DFT results

We ran rev-vdW-DF2 on AlGe2Br4F3 [#187] and found that its E_form is -1.50 eV atom⁻¹.
We ran r2SCAN+rVV10 on HgCdSiTe4 [#82] and found that its E_form is -0.22 eV atom⁻¹.
When TiNF [#59] is calculated with r2SCAN+rVV10, the E_form is -2.52 eV atom⁻¹.
We ran r2SCAN+rVV10 on K2PdH3 [#71] and found that its E_form is -0.29 eV atom⁻¹.